First-principles data

compound  space group  system  method  remark  substitution energy [eV]
SrMg2Rh  Cmcm, #63  substitutional calcium impurity at the magnesium site (Ca_Mg), 1 in 16  r2SCAN+SOC  doubtful: it includes the strain energy of another functional's geometry  0.3
Rb4CdCl6  R-3c, #167  substitutional cesium impurity at the rubidium site (Cs_Rb) (8-fold site), 1 in 16  GGA-PBEsol  -  -0.1
HfGe2Si3N8  C2/m, #12  substitutional gallium impurity at the silicon site (Ga_Si) (6-fold site), 1 in 6  r²SCAN  -  2.6
YZnSn  P6_3/mmc, #194  substitutional lead impurity at the tin site (Pb_Sn), 1 in 12  MS-B86bl  doubtful: it includes the strain energy of another functional's geometry  0.5
RuAl2  I4/mmm  Pb substituting for Ru, 1 in 16  r²SCAN  -  5.9
Ta4CuGa  I422, #97  substitutional cobalt impurity at the copper site (Co_Cu), 1 in 4  r²SCAN  -  -0.3
ScAlO3 perovskite  Pnma  Lu substituting for Sc, 1 in 8  r2SCAN+rVV10  -  -0.1
LaRhIn2  Cmcm, #63  substitutional iron impurity at the rhodium site (Fe_Rh), 1 in 8  PET-OMat-S (machine-learned potential)  -  1.9